First-principles data

OH-terminated amorphous SiO2 (4.1 OH nm⁻²), reaction [C2H3O2]* + Ta(NMe2)5 → NMe2* + [C2H3O2]Ta(NMe2)4 (Ta(NMe2)5 = pentakis(dimethylamido)tantalum) at a full inhibitor layer of acetic acid (bound by AcOH + OH* → C2H3O2* + H2O; 3.4 per nm²), less one molecule per cell,, 1.45 nm² surface unit cell; r2SCAN+rVV10 (remark: an unconfirmed saddle; one patch of a glass that a learned potential made; the slab has a lower form); reacting Ta-O distance at the transition state 2.14 Å; reacting N-Si distance at the transition state 1.84 Å; reacting Ta-N distance at the transition state 2.44 Å; reacting O-Si distance at the transition state 2.43 Å